According to WC, LiInHf2O6 in R3 (+2% uniaxial strain along [0001]) has a volume of 12 Å³ per atom.